First-principles data

InFrTe2 (No. 194) was studied in MS0, where its calculated lowest direct bandgap equals 0.891 eV.